We ran PBEsol on monoclinic MnIr4 (C2/m) (8 GPa) and found that its largest Mn–ligand distance in the first coordination shell is 2.671 Å and its relative change in volume ΔV/V0 is -2.247 %.

When orthorhombic Fe3Mn13 (Amm2) is calculated with PBEsol (remark: doubtful), the largest Mn–ligand distance in the first coordination shell is 2.536 Å.

We ran r2SCAN on orthorhombic Ru3Mn (Pmmn) ((001) plane strained biaxially by +2.4%) and found that its largest Mn–ligand distance in the first coordination shell is 2.724 Å and its lattice strain perpendicular to the (001) planes is -1.579 %.

We ran PBEsol on orthorhombic MnB4 (Pnnm) (uniaxially strained by +1.5% along [001]) and found that its largest Mn–ligand distance in the first coordination shell is 2.233 Å and its strain averaged over the two transverse directions is -0.237 %.

We ran r2SCAN on monoclinic FeMn5 (Cm) ((100) plane strained biaxially by +0.8%) and found that its largest Mn–ligand distance in the first coordination shell is 2.482 Å and its lattice strain perpendicular to the (100) planes is -0.676 %.

When monoclinic Mn2Mg2S3Se (Cm) (uniaxially strained by +1% along [001]) is calculated with HSE06, the largest Mn–ligand distance in the first coordination shell is 2.534 Å and the strain averaged over the two transverse directions is -0.329 %.

When monoclinic PtCo2Fe3Mn2 (C2/m) (uniaxially strained by +1.2% along [001]) is calculated with PBEsol, the largest Mn–ligand distance in the first coordination shell is 2.500 Å and the strain averaged over the two transverse directions is -0.437 %.

When TiMnTe4 (C2/m) (-1.6% biaxial strain in the (100) plane) is calculated with r2SCAN+rVV10, the largest Mn–ligand distance in the first coordination shell is 2.738 Å and the lattice strain perpendicular to the (100) planes is 2.269 %.

When monoclinic C5Cl3MnO5Sn (P2_1/c) ((001) plane strained biaxially by +2%) is calculated with r2SCAN+rVV10, the largest Mn–ligand distance in the first coordination shell is 1.856 Å.

When orthorhombic IrMn3Ti2Hf2 (Pmmm) ((100) plane strained biaxially by -0.8%) is calculated with PBEsol, the largest Mn–ligand distance in the first coordination shell is 2.655 Å and the lattice strain perpendicular to the (100) planes is 0.651 %.

We ran PBEsol on orthorhombic Pd3Fe2Mn2 (Imm2) (remark: doubtful) and found that its largest Mn–ligand distance in the first coordination shell is 2.976 Å.

When MnFe (Cmmm) (+1.2% biaxial strain in the (010) plane) is calculated with PBEsol (remark: doubtful), the largest Mn–ligand distance in the first coordination shell is 2.484 Å and the lattice strain perpendicular to the (010) planes is -1.242 %.